* CoSn₂ (space group Fm3̄m): DFT (r2SCAN) Im ε_inter at ħω = 3 eV 12, Im ε_inter at ħω = 5 eV 8.3
* Ca₂V₂O₇ (space group P1̄): DFT (r2SCAN) conduction-band density-of-states effective mass 26 m_0, NC (300 K) 3.2e+21 cm⁻³, energy separation to the next conduction band 0.05 eV, mh 8.1 m_0, m*_DOS,h 6.2 m_0, valence band effective density of states Nv at room temperature 3.9e+20 cm⁻³
* ordered Hf₀.₅Zr₁.₅Co (space group Fmm2): DFT (r2SCAN) E_f -0.18 eV per atom
* Ca3HfPt4 (space group P4/mmm): DFT (r2SCAN) Im ε_inter at ħω = 3 eV 5.3, Im ε_inter at ħω = 5 eV 7.1